Simulation summary

Crystal & Symmetry & System & Method & Remark & Result \\
\hline
(100) surface of HfF$_4$ & - & reaction Hf* + 4 F* + 2 SiI4(g) → Hf vacancy + HfF2I2(g) + 2 SiFI3(g) at a top Hf atom (originally bonded to 6 F), 1.52 nm² surface cell & RPBE//r²SCAN+rVV10 & r2SCAN+rVV10 missed its lab check on which materials etch & overall reaction energy per atom removed 0.56 eV \\
F-for-O substitution in amorphous In-Ga oxide with 2 In to every 1 Ga & - & Fermi level at the conduction band edge, reference states ½F$_2$ and ½O$_2$, oxygen site with original nearest neighbors Ga (1.84 Å) and In (2.11, 2.20 Å) & HSE06 & a learned potential made the glass; not checked against measurements; one site in one model & formation energy (charge +1) -0.96 eV; formation energy (charge -1) 0.99 eV \\
amorphous InGaZnO$_4$ with a low mass density of 4.75 g cm⁻³ & - & In atom (with a share of the trapped electrons; neighbours O at 2.14, 2.17, 2.19 and 2.54 Å; nearest metal Ga at 2.62 Å; 1.91 Å from the defect) at an O vacancy (charge 0; the missing O was bonded to 2 In and 1 Ga; nearest metals Ga at 1.9 Å, In at 1.9 Å, In at 2.4 Å, Zn at 3.3 Å and Zn at 3.4 Å) & r2SCAN & not checked against measurements; a learned potential made the glass; the structure isn't a minimum in HSE06; with the core hole its sign may differ & initial-state In 1s binding-energy shift (relative to its element's mean in the defect-free film) 0.62 eV; initial-state In 1s binding-energy shift (relative to the same atom without the defect) 0.27 eV \\
hexagonal La2O3 & P-3m1 & Cu on La's site, in its lowest form at each charge & r2SCAN & not checked against measurements & transition level above valence band (0/-1) 1.25 eV; pressure coefficient of the transition level's height above the valence band (0/-1) 5 meV/GPa; pressure coefficient of the transition level's depth below the conduction band (0/-1) -3 meV/GPa \\
rhodium silicide Rh$_2$Si & Pnma & (102) facet, outer planes as cut: Rh/Rh/Rh/Rh at depths of 0.0/0.4/0.6/0.7 Å, axes: 5.5 × 3.9 × 7.4 Å & rev-vdW-DF2 & not checked against measurements & surface energy (at mid-range chemical potentials) 2.9 J/m²; surface energy (Si-poor limit) 2.7 J/m²; surface energy (Si-rich limit) 3.1 J/m² \\
water-solvated [Ni(CO$_3$)(H$_2$O)$_4$] complex & - & octahedral, triplet, ligand bound by 2 O; ligand, in any protonation state: carbonate & B3LYP-D4/C-PCM with 12 explicit outer waters & - & mean bond length from Ni to the ligand's O 2.102 Å; mean bond length from Ni to water 2.105 Å; number of hydrogen bonds donated to the outer waters 8; number of hydrogen bonds accepted from the outer waters 7 \\
amorphous SiO$_2$ with 4.1 OH groups/nm² & - & surface Si atom (bonded to 3 O, and to C of the adsorbate; 1.4 Å below the adsorbate-free surface's top heavy atom) beside reacted CF2 (inserted into a surface Si-O bond), coverage 0.69 × 10¹⁴ cm⁻² & HSE06 ΔSCF on r²SCAN+rVV10 geometries & its lab check passed, but had no case like this; one small patch, and a learned potential made the glass; the surface is metastable, as it has a lower form; other products may be lower & core-level Si 2p3/2 binding energy (from the vacuum level of the adsorbate-free surface, calibrated to one measured line) 108.41 eV; core-level Si 2p3/2 binding-energy shift (relative to the substrate's own line) -0.50 eV \\
anatase-phase TiO$_2$ in which germanium replaces 7 of the titanium atoms in 8 formula units & - & 1 SQS cell, stress = 0 & r²SCAN+rVV10 & this method missed its lab check; these methods wrongly put other TiO2 phases below rutile & energy relative to the rutile phase 242.6 meV per formula unit \\
Mo(110) (one adatom) & - & added Mo atom (originally bonded to 4 Mo) carrying 1 CO, 1.75 nm² surface cell & r²SCAN+rVV10 & - & Bader charge of the Mo atom 0.36 e; total Bader charge of the ligands -1.12 e; outward displacement of the Mo atom 0.04 Å; length of the Mo atom's shortest bond to the surface 2.40 Å; number of the Mo atom's remaining bonds to the surface 4 \\
a free-standing (-101) film of 8 cation layers cut from monoclinic (P21/c) HfO2 & - & with 3 × (O replaced by NH) on each face per 35 Å² cell & r²SCAN on r²SCAN+rVV10 geometries & not checked against measurements; sensitive to the arrangement of H & magnitude of the difference between its faces' vacuum levels 0.01 eV \\
isolated Se⁰–Pd⁰ atom pair & - & lowest electronic state found, relative to the separated-atom limit & scalar-relativistic LDA & not checked against measurements; the basis may hold a barely bound electron too tightly & interaction energy (0.35 Å apart) 6411.2 eV \\
Rh(111) with Mn in a quarter of its top layer & - & - & PBEsol & the added element's arrangement is assumed & d-band centre of top-layer Mn relative to the Fermi level -0.49 eV; d-band centre of top-layer Rh relative to the Fermi level -1.79 eV \\
polar orthorhombic (Pca21) ZrO2 with Y on 6.25% of the cation sites and compensating vacancies on 1.56% of the O sites & - & (001) film at 0% biaxial strain, one quasi-random Zr30Y2O63 cell, uniform polarization reversal with oxygen crossing the cation planes, through Pbcm & r²SCAN+rVV10 & - & mean travel of the anions relative to the cations 0.720 Å; effective charge of an anion over its travel -2.01 e \\
the aqueous equilibrium [Ru(H2O)6]²⁺ + C2H2N3⁻ ⇌ [Ru(C2H2N3)(H2O)5]⁺ + H2O & - & ligand, in any protonation state: 1,2,4-triazole & LC-ωPBE-D3(BJ)/SMD//B3LYP-D4 with no outer waters & the same calculation in ωB97M-V/SMD missed its lab check; the method's mean absolute error on like measurements is 8.8 log units & log10 of the binding constant at 25 °C 17.3 \\
the gas-phase ion-pair formation e⁻ + CHI → CI⁺ + H⁻ + e⁻ & - & - & r²SCAN-D4//ωB97X-D3(BJ) & not checked against measurements; a ground state's spin is unsure & thermochemical threshold energy at 0 K 11.33 eV \\
[Ru(C$_3$H$_6$NO$_2$)(H$_2$O)$_4$]2+ cation in aqueous media & - & octahedral, doublet, ligand bound by 1 amine N and 1 carboxyl O; ligand, in any protonation state: L-alaninate & B3LYP-D4/C-PCM with no outer waters & - & bond length from Ru to the ligand's carboxyl O 1.965 Å; bond length from Ru to the ligand's amine N 2.067 Å; shortest bond length from Ru to water 2.045 Å; longest bond length from Ru to water 2.147 Å \\
gaseous VS2 & - & name: vanadium disulfide & ωB97X-D3(BJ) & - & Hirshfeld charge on the V atom 0.49 e; Hirshfeld charge on each S atom -0.25 e; Hirshfeld spin population on the V atom 1.38; Hirshfeld spin population on each S atom -0.19 \\
H diffusing outward at the Ir(100) surface & - & 1.7 H atoms/nm², from the most stable subsurface site within 2.15 Å of the surface to the most stable surface site & r²SCAN+rVV10 on rescaled rev-vdW-DF2 geometries & the real surface reconstructs, unlike this one & overall barrier (without zero-point energy) 0.25 eV \\
isolated Cl⁰–W⁰ atom pair & - & vs. E$_{cm}$, classical scattering on the repulsive part of V(r), lowest state found & scalar-relativistic PBE0 & not checked against measurements & momentum-transfer cross section (at 100 eV) 4.13 Å²; momentum-transfer cross section (at 300 eV) 2.57 Å²; momentum-transfer cross section (at 1000 eV) 1.37 Å²; momentum-transfer cross section (at 3000 eV) 0.704 Å² \\
V–V pair (neutral atoms, isolated) & - & lowest electronic state found, relative to the separated-atom limit & scalar-relativistic r²SCAN & not checked against measurements; r2SCAN's free V atom has a configuration that isn't the lowest in CCSD(T) & interaction energy (1.4 Å apart) 1.574 eV; interaction energy (1.5 Å apart) -0.638 eV; interaction energy (1.6 Å apart) -1.420 eV \\
scandium-doped zinc blende GaN, 12.5 at.% on the cation sublattice & - & fully relaxed, single Ga$_{42}$Sc$_6$N$_{48}$ SQS & PBEsol & - & lattice constant a 4.542 Å \\
polar orthorhombic (Pca21) Hf0.5Zr0.5O2 with Ti on 25% of the cation sites & - & stress-free, one quasi-random Hf12Zr12Ti8O64 cell & PBEsol & not checked against measurements & lattice constant a 5.206 Å; lattice constant b 4.951 Å; lattice constant c 4.995 Å \\
the reaction RuCl2(CO)3* → RuCl(CO)3* + Cl* on Ru/Si-terminated CsCl-type RuSi(110) & - & - & harmonic transition-state theory on r²SCAN+rVV10//rev-vdW-DF2 & the same calculation in rev-vdW-DF2 missed its lab check on barriers & log10 of the forward rate constant in s⁻¹ (200 °C) 10.2; log10 of the forward rate constant in s⁻¹ (300 °C) 10.7; log10 of the forward rate constant in s⁻¹ (400 °C) 11.0; log10 of the backward rate constant in s⁻¹ (300 °C, per site at unit coverages) 8.9; log10 of the reaction probability per collision from the gas (300 °C) 0.0 \\
the gas-phase dissociative ionization e⁻ + FeI2(CO)2 → FeI(CO)2 + I⁺ + 2 e⁻ & - & - & r²SCAN-D4//ωB97X-D3(BJ) & not checked against measurements; includes a large, rough spin-orbit shift; a ground state's spin is unsure & thermochemical threshold energy at 0 K 12.31 eV \\
amorphous Si3N4 with 4.3 NH2 and 4.3 NH per nm² & - & reaction N-H* + MoCl5 → N-MoCl4* + HCl at a full inhibitor layer of benzotriazole (bound by benzotriazole + NH2* → C6H4N3* + NH3; 3.4 per nm²), less one molecule per cell,, 1.16 nm² cell, gas at 10 Pa & transition-state theory on rev-vdW-DF2//r²SCAN+rVV10 & not checked against measurements; from a constrained structure, not a true saddle; its edge-sharing tetrahedra may be unusually reactive; one patch of a glass that a learned potential made; the products lie above the transition state; the slab has a lower form; with estimated vibrations & Arrhenius activation energy of the reaction from the adsorbed state (400 °C) 0.52 eV; log10 of the rate constant of the reaction from the adsorbed state in s⁻¹ (400 °C) 9.3; log10 of the reaction probability per collision (400 °C) -2.2 \\
2×1-reconstructed Si(100) slab with both atoms of every dimer singly H-terminated & - & C atom (in C5H13O2Si; bonded to 2 H and 2 C) of the adsorbed product of the step Si-H* + Si(nPr)(OMe)3 → Si-Si(nPr)(OMe)2* + MeOH, coverage 0.85 × 10¹⁴ cm⁻² & r²SCAN on r²SCAN+rVV10 geometries & the product may have lower forms & Bader charge of C (ground state) 0.05 e; Bader charge of C (with the core hole, counting its charge) -1.08 e; adsorbate's gain of Bader electrons with the core hole (which overstates the charge transfer) 0.31 \\
CH3N(CH3)CHCH2 adsorbed on Ni/Si-terminated NiSi(010) (axes b < a < c) & - & - & rev-vdW-DF2 & - & shortest bond from adsorbate C to surface Si 1.94 Å; shortest bond from adsorbate N to surface Ni 2.09 Å; C-C bond length within the adsorbate 1.52 Å; longest C-N bond length within the adsorbate 1.52 Å \\
the gas-phase dissociative ionization e⁻ + dmbd → CH3C(CH2)CCH2 + CH3⁺ + 2 e⁻ & - & parent molecule: 2,3-dimethyl-1,3-butadiene & ωB97M-V//ωB97X-D3(BJ) & - & thermochemical threshold energy at 0 K 13.57 eV \\
isolated Cr⁰–Ga⁰ atom pair & - & lowest electronic state found, relative to the separated-atom limit & scalar-relativistic ωB97M-V & not checked against measurements & interaction energy (0.6 Å apart) 651.8 eV; interaction energy (0.7 Å apart) 381.7 eV; interaction energy (0.8 Å apart) 237.2 eV; interaction energy (0.9 Å apart) 150.8 eV; interaction energy (1 Å apart) 96.06 eV; interaction energy (1.1 Å apart) 61.47 eV \\
gaseous NbH(NMe2)4 & - & - & PBE0-D3(BJ) & - & Nb-H distance (centre to ligand) 1.747 Å; Nb-N distance (centre to ligand) 1.996 Å; intrinsic atomic orbital charge on the central Nb 1.33 e; Bader charge on the central Nb 2.38 e \\
step in which adsorbed RuCl4 and adsorbed H react to give adsorbed RuCl3 and adsorbed HCl on Ru(0001) & - & - & rev-vdW-DF2 & this method puts whole depositions too far uphill & reaction energy (each species adsorbed separately) 1.93 eV \\
Si–Si bond oxidation in Si(OH)$_3$-SiH$_3$ (Si cluster model) by aqueous HO$_2$⁻ & - & 1 further explicit water, etchant at 1 mol/L, multistep oxidation & ωB97M-V/SMD//B3LYP-D4 & this method missed its lab check; with so few waters the separated reactants lie too high, so the etchant seems too reactive & gas-phase electronic part of the Gibbs energy barrier at 25 °C 38.1 kJ/mol; continuum solvation part of the Gibbs energy barrier at 25 °C -7.4 kJ/mol; zero-point part of the Gibbs energy barrier at 25 °C -4.7 kJ/mol; thermal enthalpy part of the Gibbs energy barrier at 25 °C -1.1 kJ/mol; entropic (-TΔS) part of the Gibbs energy barrier at 25 °C 3.8 kJ/mol \\